Formula & Space group & Functional & Calculated direct gap E_g^dir [eV] & Mass density [g/cm^3] \\
\hline
CaBe(CO3)2 & P-4 & HSE06 hybrid DFT & 7.22 & 2.00 \\